DFT results

According to r2SCAN+rVV10, InGaO$_3$ (0001) with a ScAl$_3$N$_4$ (010) [wurtzite (11-20)] overlayer has a work of separation of 2.63 J/m², a shortest distance across of 1.72 Å and an interface dipole of -0.150 eV.